DFT results

Nb(N(CH3)2)5 + N2H4 → Nb(N(CH3)2)4(NH2NH) + HN(CH3)2 (gas phase) by ωB97X-D3(BJ) → Nb–N bond distance (reacting bond, first reactant) 2.03 angstrom, Mayer bond order (MBO) of the reactive Nb–N bond in the first reactant 0.93, Nb partial charge in the first reactant (Hirshfeld scheme) 0.85 e, d(H–N) of the reacting bond in the second reactant 1.02 angstrom, Mayer bond order in reactant 2 of the H–N bond involved in the reaction 0.99